{"formula": "amorphous HfO₂ with 6.7 OH/nm²", "case": "reaction C4H9S* + H* → BuSH at a full inhibitor layer of butanethiol (bound by BuSH + OH* → C4H9S* + H2O; 3.3 per nm²), 1.19 nm² cell", "xc": "transition-state theory on rev-vdW-DF2//r2SCAN+rVV10", "remark": "r2SCAN+rVV10 missed its lab check on layers' densities and losses; one patch of a glass that a learned potential made", "log10 of the net rate per site in s⁻¹, ignoring competing reactions (150 °C)": -6.5, "log10 of the net rate per site in s⁻¹, ignoring competing reactions (250 °C)": -1.8, "log10 of the net rate per site in s⁻¹, ignoring competing reactions (350 °C)": 1.4, "log10 of the net rate per site in s⁻¹, ignoring competing reactions (450 °C)": 3.6}
{"formula": "amorphous SiO₂ with 4.1 OH/nm²", "case": "reaction Ru(PhEt)(Et-chd) → Ru(PhEt)* + Et-chd (Ru(PhEt)(Et-chd) = (1-ethyl-1,4-cyclohexadiene)(ethylbenzene)ruthenium) at a full inhibitor layer of acetic acid (bound by AcOH + OH* → C2H3O2* + H2O; 3.4 per nm²), 1.45 nm² cell, gas at 10 Pa", "xc": "transition-state theory on optB88-vdW//r2SCAN+rVV10", "remark": "not checked against measurements; from a constrained structure, not a true saddle; one patch of a glass that a learned potential made; the constraint may raise the top; the slab has a lower form; the true top may be higher; with estimated vibrations", "log10 of the net rate per site in s⁻¹, ignoring competing reactions (150 °C)": -25.7, "log10 of the net rate per site in s⁻¹, ignoring competing reactions (250 °C)": -21.2, "log10 of the net rate per site in s⁻¹, ignoring competing reactions (350 °C)": -18.1}